{"compound": "GaInAl2O6", "space_group": "R3, No. 146", "method": "SevenNet-0 (machine-learned potential)", "isotropic aggregate V_S [km s⁻¹]": 4.021, "Debye temperature Θ_D from the average sound velocity [K]": 620.8}